{"formula": "α-cristobalite SiO2(101) with a single-silanol density of 4.9 nm⁻²", "case": "band of the Si-O stretch of OH bonded to Hf and Si (one mode per cell) at the reacting site before the step O-HfCl3* + O → O-HfOCl2* + Cl (earlier: HfCl4 binds at O-H and loses Cl as HCl), cell area 1.6 nm²", "xc": "PBEsol", "remark": "not checked against measurements; less sure, as it couples to atoms that were held; rough, from few k-points", "I_IR per cell (in-plane, x + y) [km/mol]": 480}